Task: estimate the transition-state theory on HSE06-D3(BJ)//r2SCAN+rVV10 result for tricarbonyl(trimethylenemethane)ruthenium adsorbed on a full inhibitor layer of butyltrihydroxysilane (bound by Si(nBu)(OH)3 → SiC4H11O3* + H*; 2.8 per nm²), less one molecule per cell, on methylated amorphous SiO2 (a model of SiOCH), with 2.8 Si-CH3 and 1.4 OH per nm² (1.45 nm² cell) (remark: not checked against measurements; one patch of a glass that a learned potential made; the slab may have a lower form; with estimated vibrations).
Answer: Arrhenius activation energy for molecular desorption (250 °C) 0.70 eV, log10 of the first-order rate constant for molecular desorption in s⁻¹ at 150 °C 9.2, log10 of the first-order rate constant for molecular desorption in s⁻¹ at 250 °C 10.8 and log10 of the first-order rate constant for molecular desorption in s⁻¹ at 350 °C 11.9